{"compound": "V_O with added N near the a-HfO2/a-SiO2 interface (model 2)", "system": "0.3 Å into the a-HfO2 from interface 1", "method": "TASK", "remark": "one site in one model; the same calculation in HSE06 missed its lab check", "transition level above valence band of amorphous HfO2 (+1/0) [eV]": 1.35, "transition level above valence band of amorphous HfO2 (0/-1) [eV]": 1.75}